Calculated properties

crystal  method  remark  energy of the Co–vacancy complex on Nb sites above the most stable Co configuration there [eV]
Co diffusion along the Σ5(310)[001] symmetric tilt GB in bcc Nb  r2SCAN meta-GGA  this method missed its lab check  0.71